DFT results

| crystal | symmetry | system | method | remark | ΔEf [eV] |
|---|---|---|---|---|---|
| trigonal selenium | - | neutral nitrogen in an interstitial position (Nᵢ), 27-atom cell, from the pure elements | LDA | doubtful: it includes the strain energy of another functional's geometry | 2.5 |
| Zn₄Sr₃Sb₄ | C2/m | neutral antimony-on-zinc antisite defect (Sb_Zn), 33-atom cell, from the pure elements | PBE | doubtful: it includes the strain energy of another functional's geometry | 0.5 |
| CdPt₃ | Pm3̄m | neutral carbon in an interstitial position (Cᵢ), 32-atom cell, Pt-rich | r2SCAN | - | 0.9 |
| filled skutterudite Os₄LaAs₁₂ | - | neutral osmium-on-arsenic antisite defect (Os_As), 34-atom cell, from the pure elements | PBEsol | - | 2.7 |
| Pt₅S₂Se₈ | P1 | neutral sulfur vacancy (V_S) (site 1 of 2), 30-atom cell, from the pure elements | rVV10 | - | 1.8 |
| CaCdO2 | P4/mmm | neutral O vacancy (next to 4 Ca and 2 Cd), 32-atom cell, from the pure elements | PBEsol | - | 4.6 |
| Bi₃Sb₃Se₄S₂ | P3m1 | neutral antimony-on-selenium antisite defect (Sb_Se) (site 2 of 4), 36-atom cell, from the pure elements | PET-OMat-S (machine-learned potential) | doubtful: it includes the strain energy of another functional's geometry | 1.1 |
| Mo₂W₂SSe₇ | Pm | neutral selenium vacancy (V_Se) (site 4 of 7), 24-atom cell, from the pure elements | rev-vdW-DF2 | - | 3.0 |
| Mg2CdZnO4 | P1 | neutral Zn vacancy (site 1 of 2), 32-atom cell, from the pure elements | MACE-MPA-0+D3(BJ) (machine-learned potential) | - | 5.1 |
| graphite (carbon) | P6₃/mmc | neutral native carbon interstitial (Cᵢ), 48-atom cell, from the pure elements | vdW-DF-C09 | doubtful: it includes the strain energy of another functional's geometry | 6.4 |
| Al₄GeSiS₁₀ | Pmn2₁ | neutral native sulfur interstitial (Sᵢ), 32-atom cell, from the pure elements | PBE+D3 | doubtful: it includes the strain energy of another functional's geometry | 0.3 |
| 2H-molybdenum ditelluride | - | neutral tellurium vacancy (V_Te), 24-atom cell, Te-rich | MACE-MPA-0 (machine-learned potential) | doubtful: it includes the strain energy of another functional's geometry | 2.3 |
| Ti₃ZrN₄ | Pm3̄m | neutral zirconium vacancy (V_Zr), 32-atom cell, from the pure elements | PBE | doubtful: it includes the strain energy of another functional's geometry | 3.1 |
| ZnMgO₂ | R3̄m | neutral magnesium vacancy (V_Mg), 32-atom cell, from the pure elements | PBE | - | 7.3 |
| 4H-SnS2 | P63mc | neutral S vacancy (site 1 of 2), 24-atom cell, S-rich | r2SCAN | doubtful: it includes the strain energy of another functional's geometry | 1.9 |
| WSSe | - | neutral Se-on-S antisite in a sheet, 36-atom cell, from the pure elements | PET-OMat-S (machine-learned potential) | - | 0.4 |